Simulation summary

DFT-r2SCAN run on NdCu4Au in F-43m, #216 finished: plasma energy = 3.25 eV, Fermi-surface rms average of v_F = 4.20 ×10⁵ m/s, interconnect figure of merit ρλ = 22.0 ×10⁻¹⁶ Ω m²
r2SCAN+rVV10 run on K2CrNpSe4 in P2/m finished: Cr local moment = 3.22 Bohr magnetons, Np local moment = 3.58 Bohr magnetons
r2SCAN+U run on KGaUBr6 in P-31c, #163 finished: absolute value of the nuclear quadrupole coupling constant of gallium = 2.06 MHz, highest nuclear quadrupole resonance frequency of gallium = 1.03 MHz, V_zz at the Br nucleus = -8.72 ×10²¹ V/m², asymmetry parameter of the electric field gradient at Br = 0.84, absolute value of the nuclear quadrupole coupling constant of bromine = 65.1 MHz, highest nuclear quadrupole resonance frequency of bromine = 36.2 MHz
DFT-r2SCAN run on V3Al in P4/mmm, #123 finished: electronic density of states at the Fermi level N(E_F) = 0.41 per eV per atom
DFT-r2SCAN run on HfTe3O8 in Ia-3, #206 finished: conduction-band density-of-states effective mass = 2.1 mₑ, effective density of states for electrons at T = 300 K = 7.8e+19 per cm³, gap to the next-higher conduction band = 0.00 eV, m_h* = 9.9 mₑ, m_dh* = 12 mₑ, effective density of states at the valence band edge at 300 K = 1.1e+21 per cm³
DFT-HSE06 run on Ra2MgReO6 in Fm-3m finished: computed bandgap = 1.21 eV
r2SCAN+rVV10 run on C21H14O2S in P21 finished: a-axis hole mass m_h,a = 4.5 mₑ, hole eff. mass (b direction) = 14 mₑ
DFT-r2SCAN run on Rh2AgB in R-3m, #166 finished: electronic density of states at the Fermi level N(E_F) = 0.49 per eV per atom
DFT-r2SCAN run on Y6As2P3Te in C2/m, #12 finished: plasma energy = 3.15 eV, Fermi-surface rms average of v_F = 7.40 ×10⁵ m/s, interconnect figure of merit ρλ = 37.8 ×10⁻¹⁶ Ω m², smallest principal plasma frequency = 2.69 eV, maximum plasma energy ħω_p = 3.52 eV, product of resistivity and electron mean free path along the most favourable axis = 31.6 ×10⁻¹⁶ Ω m²
DFT-r2SCAN run on Ba2Ag4Zn3In in P-4m2 finished: unscreened free-carrier plasma energy ħω_p = 4.13 eV, minimum Drude plasma frequency over polarization directions = 3.47 eV, ħω of the lowest plasmon = 8.29 eV, LSPR quality factor −ε′/ε″ (λ = 633 nm) = 0.78, solar absorptivity of the opaque material = 27 %, luminous transmittance of a 10 nm thick film = 31 %
DFT-HSE06 run on Na2LiCdF6 in P21/c, #14 finished: magnitude of the largest Cd magnetic moment within atomic spheres = 0.23 Bohr magnetons, magnitude of the largest F magnetic moment within atomic spheres = 0.21 Bohr magnetons
DFT-r2SCAN run on Ba2CaPd9 in R-3m, #166 finished: modulus of rigidity = 31.2 GPa, Young's modulus (Y) = 84.6 GPa, Poisson's ratio (μ) = 0.36, density ρ = 8.92 g cm⁻³, bulk modulus = 97.7 GPa, A_U = 0.23
DFT-r2SCAN run on TmCo5P3 in Pnma, #62 finished: distance between the nearest cobalt and phosphorus atoms = 2.14 Å, distance between the nearest thulium and phosphorus atoms = 2.75 Å
DFT-r2SCAN run on ScMg2In in Cmcm, #63 finished: electronic density of states at the Fermi level N(E_F) = 0.44 per eV per atom
DFT-r2SCAN run on YPt4Sn12 in Im-3, #204 finished: reflectivity for light of wavelength 450 nm = 61 %, reflectivity for light of wavelength 550 nm = 62 %, reflectivity for light of wavelength 633 nm = 58 %, reflectivity for light of wavelength 650 nm = 58 %
DFT-r2SCAN run on Mg2OS in Pmmn finished: electron mass parallel to the b-axis = 0.23 mₑ, electron effective mass m_e* along the c direction = 0.86 mₑ, electron effective mass m_e* along the a direction = 1.2 mₑ
r2SCAN+rVV10 run on C4H14F4N2Si in P21/c, #14 finished: E_form = -0.92 eV atom⁻¹
DFT-r2SCAN run on NiPt2 in Cmcm, #63 finished: E_form = -0.10 eV atom⁻¹
DFT-r2SCAN run on Mn2Fe3Zn in P4/mmm, #123 finished: Zn local moment = -0.09 Bohr magnetons
DFT-r2SCAN run on Ti2TaNb2B6 in Cmmm, #65 finished: σ_abs/V for a small spherical nanoparticle in water at λ = 400–700 nm = 13 μm²/μm³, σ_abs/V for a small spherical nanoparticle in water at λ = 700–1350 nm = 5.1 μm²/μm³
DFT-r2SCAN run on Y7Ni2S2 in Imm2, #44 finished: C11 = 126 GPa, C12 = 48.6 GPa, C13 = 46.9 GPa, C22 = 110 GPa, C23 = 31.6 GPa, C33 = 81.3 GPa
r2SCAN+rVV10 run on C9H20O4S2 in P-1 finished: energy offset between the first and second valence bands = 0.01 eV
DFT-r2SCAN run on Ba2Ag2In in P4/mbm, #127 finished: σ_abs/V for a small spherical nanoparticle in water at λ = 400–700 nm = 29 μm²/μm³, σ_abs/V for a small spherical nanoparticle in water at λ = 700–1350 nm = 8.7 μm²/μm³
DFT-HSE06 run on Sn3As4 in P-43m, #215 finished: computed minimum direct band gap = 1.20 eV, computed fundamental gap including spin–orbit effects = 1.07 eV, computed minimum direct band gap with spin-orbit coupling = 1.11 eV
DFT-HSE06 run on CaZnAs in C2/m, #12 finished: computed minimum direct band gap = 1.20 eV, computed fundamental gap including spin–orbit effects = 0.77 eV
DFT-r2SCAN run on Ra2La2Cu2Ti2O11 in P4/mmm, #123 finished: magnitude of the Cu spin magnetic moment with spin-orbit coupling = 0.49 Bohr magnetons
DFT-r2SCAN run on V2Ni8Rh in C2/m, #12 finished: d ln μ/d ln V of the magnetic moment μ = 4.25, bulk modulus = 228 GPa
DFT-r2SCAN run on Ti4Pt2Cu3 in P-3m1, #164 finished: magnetic moment = 0.00 μ_B/atom
r2SCAN+SOC run on Ba2ScO3F in P4/nmm, #129 finished: hole-band spin splitting = 0.00 meV, valence-band spin-splitting coefficient α = 0.00 eV Å, SOC-induced conduction-band spin splitting = 0.00 meV, conduction-band spin-splitting constant α = 0.00 eV Å
r2SCAN+rVV10 run on Cs2NpSe4 in I4/mmm, #139 finished: Np local moment = 2.20 Bohr magnetons
r2SCAN+U run on CsHgNiF6 in Imma, #74 finished: distance between the nearest nickel and fluorine atoms = 1.82 Å, distance between the nearest mercury and fluorine atoms = 2.17 Å, distance between the nearest cesium and fluorine atoms = 2.95 Å
DFT-HSE06 run on ZnPdCl6 in P-31c, #163 finished: computed minimum direct band gap = 2.68 eV, computed fundamental gap including spin–orbit effects = 2.66 eV